Calculated properties

| Formula | Case | Method | Remark | Result |
|---|---|---|---|---|
| initially bare Ni(111), after adsorbing 19.2 Cl per nm² | 0.62 nm² cell | r²SCAN+rVV10 | a lower structure may exist; a rebuilt layer, which a real surface needn't reach; from a provisional projection | initial mean ICOHP of intact Ni–Ni backbonds, surface Ni later bonded to 2 added Cl -1.06 eV; average back-bond ICOHP to Ni after surface modification (unbroken bonds, surface Ni with 2 added Cl) -0.97 eV |
| initially bare NiAl(110), after adsorbing 1.1 F per nm² | 0.92 nm² cell | r²SCAN+rVV10 | from a provisional projection | pre-modification mean ICOHP of the back bonds to Ni that survive, at surface Al that becomes bonded to 1 added F -1.42 eV; mean ICOHP of remaining aluminum–nickel back bonds after the modification at surface Al attached to 1 added F -1.27 eV |